DFT results

When BaInIrSn in R3m, no. 160 is calculated with r2SCAN meta-GGA, the atomic volume is 28 Å³/atom.
When Ag₂Ca₂In in P4/mbm, no. 127 is calculated with r2SCAN meta-GGA, the atomic volume is 25 Å³/atom.